First-principles data

PbCd2S2Se (Cmc21) | hybrid DFT (HSE06) | calculated bandgap: 2.63 eV